compound; system; method; shortest Si–S separation, defect charge 0 [Å]
zinc-blende CdS; Si interstitial; r2SCAN meta-GGA; 2.05